DFT results

GaSb [F-43m], in tension along [100], other stresses relaxed
functional: r²SCAN
distance between the Ga-Sb neighbours that the load stretches most (at 12.5% tensile strain): 2.725 Å
distance between the Ga-Sb neighbours that the load stretches most (at 15% tensile strain): 2.742 Å
distance between the Ga-Sb neighbours that the load stretches most (at 17.5% tensile strain): 2.762 Å
distance between the Ga-Sb neighbours that the load stretches most (at 20% tensile strain): 2.782 Å
distance between the Ga-Sb neighbours that the load stretches most (at 22.5% tensile strain): 2.800 Å
distance between the Ga-Sb neighbours that the load stretches most (at 25% tensile strain): 2.818 Å